DFT results

Within r²SCAN, Ta2WSi6 (tantalum tungsten silicide) [C222] is found to have a calculated energy band gap of 0.0 eV.